crystal; space group; functional; result
CuTlSbBr6; #5; r²SCAN+rVV10; "hole mass 8° off [10−1] 1.1 m_0; hole mass along the b-axis 4.9 m_0; hole mass 12° off [101] 6.1 m_0"
HoWO4Br; P-1; r²SCAN; m_h* along a 0.39 m_0
PuOBr2; #71; r²SCAN+rVV10; m_h* along a 1.2 m_0
FeTlF4; #15; r²SCAN+U; "effective hole mass along a direction 6° from the a axis 1.5 m_0; hole mass along the b-axis 1.7 m_0; effective hole mass along a direction tilted 6° from the normal to the a–b plane 4.0 m_0"
IrNiKCl6; #149; r²SCAN+U+rVV10; "ab-plane hole mass 5.8 m_0; hole effective mass along the c axis 7.6 m_0"
orthorhombic NaBF4; -; r²SCAN; "m_h* along a 5.2 m_0; hole mass along the b-axis 7.1 m_0; hole effective mass along the c axis 23 m_0"
Bi4GeS7; #164; r²SCAN+rVV10; "ab-plane hole mass 0.92 m_0; hole effective mass along the c axis 1.1 m_0"
V3Sc2O8; #2; r²SCAN+U; "effective mass of holes at 40° to the b-axis 4.4 m_0; effective hole mass along a direction tilted 6° from the normal to the a–b plane 12 m_0"